Simulation summary

gaseous RhCl(PF3)2, 10 Pa in 100 Pa of N2 by ωB97M(2)//PBE0-D3(BJ) (remark: not checked against measurements) → log₁₀ of the equilibrium monomer fraction on a formula-unit basis at 100 °C -11.4, log₁₀ of the equilibrium monomer fraction on a formula-unit basis at 200 °C -7.4, log₁₀ of the equilibrium monomer fraction on a formula-unit basis at 300 °C -4.8